r2SCAN+rVV10 predicts that a T-phase (P42/nmc) HfO2 (101) film with 6 layers of metal ions and vacuum on both sides (indexed on a 3.6 × 3.6 × 5.2 Å cell, 1×2 cell, bare, doped with 2 Al for Hf and 1 O vacancy per 89 Å² cell, dopants in the second cation layer) (remark: this method missed its lab check; the doped film is only metastable; the doped film is only metastable with the dopants in the middle) has a segregation energy E_seg relative to the slab centre (negative = favourable) of -0.567 eV per Al.